We ran r2SCAN+rVV10 on one H2 molecule in low-density a-SiO2 (saddle-point configuration at one amorphous cell's Si9O9 ring bottleneck, nearest atom 2.32 Å from the center in the gas-free matrix, minimum penetrant–matrix distance H–O 2.15 Å) (remark: the glass is a bond-switching model) and found that its highest harmonic normal-mode frequency of the gas species with the glass network fixed is 4440 cm^-1, its rigid-host harmonic frequency ω of guest mode 2 (in descending order of frequency) is 550 cm^-1, its 3rd highest harmonic frequency from the guest-only partial Hessian is 380 cm^-1 and its 4th highest harmonic vibrational wavenumber of the guest in the rigid glass is 250 cm^-1.
We ran r2SCAN (VASP) on S substituting for Sb at the (110) antiphase boundary in GaSb (F-43m, cubic) (q = +1) and found that its Bader charge of S at the site nearest the fault plane is -0.8 e, its minimum S–Ga separation for the site nearest the fault plane is 2.550 Å, its off-center displacement of S at the site closest to the fault plane is 0.08 Å, its Q_Bader(S), far from the fault is -0.9 e, its shortest nearest-neighbour distance d(S–Ga) at a site remote from the fault is 2.534 Å and its distance of the S atom from its ideal site in the bulk-like region far from the fault is 0.01 Å.
When an O atom (bonded to 1 In and 2 Ga at 1.86 to 2.19 Å) in amorphous In-Ga-O with In:Ga = 1:1 (quenched structure 1, no defects) is calculated with DFT (r2SCAN) (remark: such values missed their lab check; a learned potential made the glass), the ¹⁷O quadrupole coupling constant (C_Q) is 5.18 MHz and the quadrupolar asymmetry is 0.32.
When one V adatom on free-standing monolayer h-BN with a tetravacancy (one N and its three neighbours removed) whose 6 rim atoms each hold one H is calculated with r2SCAN+rVV10 (remark: this method missed its lab check), the maximum binding energy over all sites, relative to the free atom (positive = bound) is 0.70 eV, the energy at the top of the pass-through barrier, relative to the atom far from the sheet is 0.22 eV, the formation energy at the most stable site, referenced to bulk V is 4.21 eV, the ETS for penetration vs. bulk V is 5.13 eV, the energy relative to an adatom on the pristine sheet at its deepest site is -0.04 eV and the transition-state energy for passing through the sheet, relative to an adatom on the pristine sheet is 0.89 eV.
We ran rev-vdW-DF2 on an ordered monolayer of the thiol C2H6S (R-SH → RS* + H*, R = ethyl, H* on a surface anion) on clean monoclinic HfO2(-111) (2.29 × 10¹⁴ molecules/cm², 1 per cell) (remark: this kind of calculation missed its lab check; such changes were mostly too negative) and found that its coating-induced vacuum level shift without band bending is -0.80 eV.
When the SiH2Cl2 adsorption complex on clean Pt(111) (coverage 0.94 per nm², reacted: split into SiCl2 (on Pt) and 2 × H (on Pt), 2 Si-H bonds opened) is calculated with rev-vdW-DF2, the minimum Si-Pt distance between adsorbate Si and surface Pt is 2.30 Å.
When the reaction BuPO3H2 → PC4H11O2* + O* (BuPO3H2 = butylphosphonic acid) on bare Mo(110) (1.12 nm² cell) is calculated with rev-vdW-DF2//r2SCAN+rVV10 (remark: not checked against measurements), the ΔE, separated reactants → adsorbed products, annealed surface is -3.29 eV.
When AlMe2(OiPr) adsorbed on Ru(0001), with a quarter layer of O in hcp hollows (2×2) (non-dissociative adsorption, θ = 0.99 nm⁻²) is calculated with vdW-DF2 (remark: not checked against measurements; counts from the monomer, though the vapour can be largely dimers), the adsorption energy E_ads (negative = exothermic) is -1.87 eV.
When vacancy-mediated migration of silicon in TaN (P-6m2, hexagonal) (Ta-site substitutional–vacancy pair, vacancy also on the Ta site) is calculated with RPBE on r2SCAN geometries (remark: not checked against measurements; a structure wasn't relaxed in its final electronic state; activation energies built on it missed their lab check), the barrier to migration parallel to the (001) plane is 3.40 eV, the upper bound on the migration barrier for three-dimensional diffusion is 4.31 eV and the peak energy of the highest impurity–vacancy exchange step, measured from the most strongly bound impurity–vacancy pair is 3.40 eV.
We ran rev-vdW-DF2 on COOH adsorbed on Rh(211) and found that its q_ads (Bader) is -0.26 e, its ΔΦ (after minus before adsorption) at one adsorbate per 1.07 nm² is 0.18 eV and its highest harmonic vibrational frequency of the adsorbate is 3567 cm^-1.
We ran DFT-PBEsol on perovskite-phase SrTiO3 ((001) film at +2% biaxial strain, space group Ima2, pseudocubic axes a ≤ b) (remark: the same calculation in r2SCAN+rVV10 missed its lab check; the cell is polar, so this may be a frozen ferroelectric's response; r2SCAN+rVV10 missed a lab check of how strain shifts anatase's soft mode; omits the quantum motion that keeps real SrTiO3 non-polar) and found that its soft-mode frequency along the a axis is 54 cm^-1, its soft TO mode frequency for E ∥ b is 54 cm^-1, its soft TO mode frequency for E ∥ c is 63 cm^-1, its a-axis soft-mode contribution normalized to the a-axis ionic dielectric constant is 0.27, its fraction of the b-axis ionic permittivity due to the soft mode is 0.28 and its soft-mode fraction of the ionic dielectric tensor component ε_ion,cc is 0.16.
When the gas-phase reaction ScCl2(SH) → ScCl2 + SH is calculated with PBE0-D3(BJ), the R(Sc-S_LG) in the reactant, LG = leaving group is 2.366 Å, the total Wiberg-Mayer bond order to the dissociating ligand is 1.03, the inverse compliance constant of the breaking bond is 184 N/m, the sum of Bader atomic charges over the leaving ligand in the reactant is -0.60 e and the electronic dissociation energy with fragments kept at their geometries in the reactant is 385 kJ mol⁻¹.